DFT results

Formula, Space group, System, Theory, Remark, Result
Hf1 S3 Se1 Zr1, #12, "free-standing 2D crystal, layer count 1", WC, -, ionization energy 6.08 eV
O3 Se1 Sr1, #11, "(100) facet, film 12.6 angstroms in thickness", GGA-PBEsol, -, electron affinity 1.47 eV
Nb1 Sn1 Y1, #129, "(100) facet, film 6.2 angstroms in thickness", rev-vdW-DF2, doubtful: it includes the strain energy of another functional's geometry, surface energy 1.57 J/m2
Hf2 Mg1 Pt4 Zn1, #166, "(10-10) facet, film 5.2 angstroms in thickness", HISS, -, theoretical band gap 0.00 eV
portlandite (CaH2O2), -, "neutral Ca-site vacancy, 45-atom host supercell, chemical potentials taken from the elemental phases", SCAN, doubtful: it includes the strain energy of another functional's geometry, formation energy 11.05 eV
Cs1 Li2 Sb1, #59, "(100) facet, film 19.1 angstroms in thickness", r²SCAN, -, surface energy 0.46 J/m2
Ta4Ru, I4/m, "(100) surface, 3.6 Å film", HSE12s, doubtful: it includes the strain energy of another functional's geometry, surface energy 3.13 J/m2
Zr2Sn2FeCo, P4212, -, GGA-PBEsol, -, net magnetic moment 0.21 μB/atom
Ag2 La1 Y1, #123, -, r²SCAN, -, volume 25.7 Å³/atom
Mo1 Nb1 Se8 Ti2, #1, "Bi-on-Se substitution (site 1 of 4), 1/32 substitution", rVV10, -, lattice constant a 3.467 Å; lattice constant b 6.017 Å; lattice constant c 13.50 Å; mean distance from the doped site to its 3 nearest neighbours 3.242 Å; change in volume per atom 0.944 %
Ge1 Mn4 Si3 Sr2, #38, -, r²SCAN, -, density of states within about 0.4 eV of the Fermi level 0.436 states/eV per atom; spin polarisation near the Fermi level -9.27 %; shear modulus (Hill average) 53.58 GPa; Young's modulus (Hill average) 126.5 GPa; largest spin moment on one atom 3.944 μB; energy of mixing from SrMn2Ge2 and SrMn2Si2 in the I4/mmm structure 0.839 meV/atom
Al1 Ga2 P3, #5, "(100) facet, film 11.6 angstroms in thickness", GGA-PBEsol, -, electron affinity 4.36 eV